Substitutional lithium on the zinc site adjacent to an oxygen monovacancy in InGaZnO4 in P2/m, no. 10 (Ga and Zn ordered in rows, charge 0, spin 1/2, on the O site with 3 In and 1 Zn at a mean 2.12 Å, about Cs symmetry, nucleus: Li with 4 O at 1.91 to 2.00 Å, part of the defect, 3.93 Å from the atom with the most spin) was studied in HSE06 (remark: this charge is never the stable one), where its smallest-magnitude principal component of the ⁷Li HFC tensor equals -0.38 MHz, its ⁷Li principal hyperfine coupling constant of intermediate magnitude equals -0.40 MHz and its ⁷Li principal hyperfine coupling constant of largest magnitude equals 1.88 MHz. A vacancy of Si next to interstitial Li in α-quartz SiO2 in P3221 (charge -2, spin 1/2, about C1 symmetry, nucleus: Li with 4 O at 1.79 to 1.89 Å, part of the defect, 1.89 Å from the atom with the most spin) was studied in HSE06 (remark: HSE06, which gave the structure, may spread the hole too far), where its smallest-magnitude principal component of the ⁷Li HFC tensor equals -0.04 MHz, its ⁷Li principal hyperfine coupling constant of intermediate magnitude equals -5.14 MHz and its ⁷Li principal hyperfine coupling constant of largest magnitude equals -8.93 MHz.